With r²SCAN, we obtain for Ba₃Hg₁₀In in Immm a n(In 5p) per atom summed over filled states of 3.0 and an In 5p-band center vs. E_F (occupied states) of -2.52 eV.